Formula, System, Functional, Remark, Average interatomic distance in the bonds that stretch [Å]
uncovered (0001) face of ruthenium, "band of the C-H stretch of CH3 bonded to N (the 7th highest in wavenumber of 7 such; one mode per cell) at the reacting site after the step Ta(NMe2)5 → Ta(NMe2)4* + NMe2*, A_cell = 1.0 nm²", rev-vdW-DF2, the product may have lower forms, 1.129